{"compound": "gas-phase reaction Al(CH3CH(CH3)O)(CH3)2 + Si(NH2)(OSiH3)3 → Al(NHSi(OSiH3)3)(CH3)2 + CH3CH(CH3)OH", "system": "second reactant: a molecular model of an amino group on oxide; surface modeled: silicon oxynitride", "method": "ωB97X-D3(BJ)", "remark": "the pair has a much lower bound form, so the molecule may stay on the site instead; the new group bends back onto the metal, which a surface may not allow", "reaction entropy change ΔS at 298 K and a pressure of 1 bar [J/(mol K)]": -48.9, "ΣZPE(products) − ΣZPE(reactants) [kJ/mol]": 3.9}
{"compound": "gas-phase reaction Si(CH3)3(NHSi(CH3)3) + SiCl(OSiH3)3 → SiCl(CH3)3 + Si(CH3)3(NHSi(OSiH3)3)", "system": "second reactant: a molecular model of a chloride; surface modeled: silica", "method": "ωB97X-D3(BJ)", "reaction entropy change ΔS at 298 K and a pressure of 1 bar [J/(mol K)]": -27.7, "ΣZPE(products) − ΣZPE(reactants) [kJ/mol]": 1.8}
{"compound": "formation of MoO(OH)2F2 from MoO2F2 and H2O via gas-phase addition", "method": "ωB97X-D3(BJ)", "reaction entropy change ΔS at 298 K and a pressure of 1 bar [J/(mol K)]": -137.7, "ΣZPE(products) − ΣZPE(reactants) [kJ/mol]": 7.3}
{"compound": "gas-phase abstraction Pt(CH3)2(cod) + OH → Pt(CH2)(CH3)(cod) + H2O", "system": "cod: 1,5-cyclooctadiene", "method": "ωB97X-D3(BJ)", "reaction entropy change ΔS at 298 K and a pressure of 1 bar [J/(mol K)]": 12.7, "ΣZPE(products) − ΣZPE(reactants) [kJ/mol]": -0.9}